formula & case & method & density of states within about 0.2 eV of the Fermi energy [states/eV per atom] & spin polarisation near the Fermi level [%] & maximum local spin moment [μB] \\
\hline
rutile MoO$_2$(100) slab & film 11.7 angstroms in thickness & DFT (PBE) & 0.379 & 30.87 & 1.067 \\